Q: What does PBEsol give for the (010) surface of Ga2AlAs3 in Imm2 (6.0 Å film)?
A: The calculated E_gap is 0.20 eV.